First-principles data

formula	case	method	remark	estimated outward kinetic energy of the ejected SiHCl$_{2}$ after a recoil of 4.954 eV [eV]	estimated outward kinetic energy of the ejected SiHCl$_{2}$ after a recoil of 5.226 eV [eV]	estimated outward kinetic energy of the ejected SiHCl$_{2}$ after a recoil of 5.513 eV [eV]
Si(111), with one H on each top Si atom, then modified (added HCl: 5.2 per nm²)	recoil ejection of SiHCl2 from the surface, kick along the outward normal to the group SiHCl2 as a whole, which has 1 Si-Si bond to the surface and whose Si lies 2.82 Å below the highest atom, 1.15 nm² cell at 0 K	r²SCAN molecular dynamics	not checked against measurements	0.07	0.24	0.54